DFT results

With rev-vdW-DF2, we obtain for Zn_Ta defect at a depth of 3.3 Å in N-terminated ε-TaN(10-11) a height of Zn above the clean surface's top atoms of -3.21 Å, a displacement of Zn from the lattice site of 0.14 Å, a distance from Zn to the nearest N of 2.03 Å, a distance from Zn to the nearest Ta of 2.84 Å, a Bader charge of Zn of 0.76 e and a largest displacement of a host atom of 0.14 Å.